Computed values

Formula & Space group & Case & Method & Remark & Top optical phonon [cm-1] \\
\hline
GaBNAs & P3m1 & - & GGA-PBEsol & without LO-TO splitting & 874 \\
ordered GeS$_{0.25}$Se$_{0.75}$ & Pmmm & - & PET-MAD-S 1.6 (machine-learned potential) & without LO-TO splitting & 185 \\
ZrSiC$_{2}$ & P3m1 & (0001)-plane biaxial strain: +2% & GGA-PBEsol & without LO-TO splitting & 837 \\
Ga$_{2}$InN$_{2}$Sb & Imm2 & - & PET-OMat-S (machine-learned potential) & without LO-TO splitting & 601 \\